Calculated properties

diamond cubic Si in Fd-3m, Al on Si's site next to Pt on Si's site, charge 0, spin 1/2, about C1 symmetry, nucleus: Si with 3 Si at 2.34 to 2.36 Å and 1 Pt at 2.35 Å, with the most spin | r²SCAN on HSE06 geometries (remark: the isotropic part lacks core polarization) | ²⁹Si isotropic hf coupling (Axx + Ayy + Azz)/3 -68.1 MHz | anisotropic HF interaction constant b for ²⁹Si (defined by A∥ = a + 2b) -23.7 MHz
β-silicon nitride in P6₃/m, antisite Si on the N sublattice (Si_{N}), charge +2, spin 1/2, on the N site with 3 Si at a mean 1.73 Å, about C1 symmetry, nucleus: Si with 3 N at 1.69 to 1.72 Å and 1 Si at 2.21 Å, 2.21 Å from the atom with the most spin | DD-PBE0 on HSE06 geometries (remark: the isotropic part lacks core polarization) | ²⁹Si isotropic hf coupling (Axx + Ayy + Azz)/3 -20.6 MHz | anisotropic HF interaction constant b for ²⁹Si (defined by A∥ = a + 2b) -4.27 MHz
4H-SiC in P63mc, Ti on Si's site next to a vacancy of Si, 4H polytype, charge -2, spin 1, on the hexagonal site of Si and the quasi-cubic site of Si, about Cs symmetry, nucleus: Si with 4 C at 1.83 to 1.91 Å, 1.83 Å from the atom with the most spin, mean of 2 alike, the 3rd highest in isotropic coupling's size of 3 such | r²SCAN on HSE06 geometries (remark: the isotropic part lacks core polarization) | ²⁹Si isotropic hf coupling (Axx + Ayy + Azz)/3 10.9 MHz | anisotropic HF interaction constant b for ²⁹Si (defined by A∥ = a + 2b) -0.46 MHz
alpha-quartz silica, Mg–B complex (Mg_{Si}–B_{Si}), charge 0, spin 1/2, about C1 symmetry, nucleus: Si with 4 O at 1.57 to 1.66 Å, 4.27 Å from the atom with the most spin | r²SCAN on HSE06 geometries (remark: the isotropic part lacks core polarization) | ²⁹Si isotropic hf coupling (Axx + Ayy + Azz)/3 -0.96 MHz | anisotropic HF interaction constant b for ²⁹Si (defined by A∥ = a + 2b) -0.28 MHz